Calculated properties

- La₂TiGaO₆ (lanthanum titanium gallium oxide) in P4/mmm, #123: DFT (PBEsol) ρ 6.930 g/cm3, average nearest-neighbor distance ⟨dNN⟩ 2.096 Å, lattice parameter a 3.887 Å, c-axis length 7.793 Å, average distance from the Ga site to its 6 nearest neighbors 1.938 Å
- PtGe in F-43m: DFT (PBE) mean density of states in a window of roughly ±0.2 eV centred on EF 0.439 states/eV per atom, average electron speed at the Fermi level 9.142 10⁵ m/s